Simulation summary

BiSb2Se5 in Pnnm, No. 58 was studied in PET-MAD, harmonic, on a structure that the potential relaxed and DFT didn't, where its minimum optical mode frequency at Γ from a machine-learning force field (MLFF, imaginary modes negative) equals 5 cm-1, its ω_max(Γ) (MLIP, no LO-TO splitting) equals 231 cm-1, its lowest cell-doubling zone-boundary phonon frequency (MLIP, imaginary modes shown as negative) equals 3 cm-1, its most negative phonon frequency (MLIP, 0 if no imaginary modes) equals 0 cm-1, its phonon ω_max (MLIP) equals 231 cm-1 and its average phonon frequency from a machine-learning interatomic potential equals 110 cm-1.